Simulation summary

PaUC2 in No. 166 / r2SCAN meta-GGA / theoretical density: 12.88 g cm⁻³ / E_compound − E_competing phases: 6 meV atom⁻¹ / cohesive energy (E_coh): 7.18 eV atom⁻¹ / N(E_F): 0.80 per eV per atom
PKU-5 (Al4B6O15) / r2SCAN meta-GGA / theoretical density: 2.80 g cm⁻³ / E_compound − E_competing phases: -6 meV atom⁻¹ / cohesive energy (E_coh): 6.65 eV atom⁻¹
Y6MoO12 in No. 148 / r2SCAN meta-GGA / theoretical density: 5.33 g cm⁻³ / E_compound − E_competing phases: -1 meV atom⁻¹ / cohesive energy (E_coh): 6.95 eV atom⁻¹
YSb3S6 in No. 11 / r2SCAN+rVV10 / theoretical density: 4.55 g cm⁻³ / E_compound − E_competing phases: 46 meV atom⁻¹ / cohesive energy (E_coh): 3.92 eV atom⁻¹
Ba3AlSb3 in No. 64 / r2SCAN meta-GGA / theoretical density: 4.87 g cm⁻³ / E_compound − E_competing phases: -38 meV atom⁻¹ / cohesive energy (E_coh): 3.62 eV atom⁻¹ [observed: density 4.998 g/cm³ (orthorhombic, calculated from the unit cell, X-ray diffraction)]
Rb2Se2 in No. 189 / r2SCAN meta-GGA / theoretical density: 3.46 g cm⁻³ / E_compound − E_competing phases: -35 meV atom⁻¹ / cohesive energy (E_coh): 2.75 eV atom⁻¹
Sr3TeO4Br2 in Amm2 / r2SCAN meta-GGA / theoretical density: 4.75 g cm⁻³ / E_compound − E_competing phases: -3 meV atom⁻¹ / cohesive energy (E_coh): 4.62 eV atom⁻¹
SnVO4 in No. 109 / r2SCAN meta-GGA / theoretical density: 5.90 g cm⁻³ / E_compound − E_competing phases: 49 meV atom⁻¹ / cohesive energy (E_coh): 5.39 eV atom⁻¹